First-principles data

1. ilmenite-type magnesium titanate, Ti-site Pd (Pd_Ti), 1 of 8 replaced: BLYP (remark: doubtful: it includes the strain energy of another functional's geometry) substitution energy E_sub 8.96 eV